First-principles data

Calculations on the reaction HfCp(OMe)3 → HfC8H14O3(H)* (in which the surface's O-H bond parts, with what it took from the surface in brackets; HfCp(OMe)3 = (cyclopentadienyl)trimethoxohafnium) on amorphous Ta2O5 with 4.7 OH per nm² (1.27 nm² cell) with optB88-vdW//r2SCAN+rVV10 (remark: not checked against measurements; one patch of a glass that a learned potential made; the slab has a lower form) yield a reaction energy to the adsorbed products, relative to the separated reactants of -2.39 eV.
With ωB97M-V//r2SCAN+rVV10, we obtain for the reaction O-H* + B2H6 → O-B2H5* + H2 (first ligand exchange) on silanol-terminated SiO$_{2}$(101) in the α-cristobalite structure, α$_{OH}$ = 4.9 OH/nm² (single silanols only) (lateral cell area of 1.63 nm²) (remark: not checked against measurements; other bonds change too) a reaction energy ΔE, separated reactants → separated products of -0.08 eV, a reaction energy from separated reactants to adsorbed products, before desorption of -0.02 eV and a desorption energy of the gaseous product of -0.06 eV.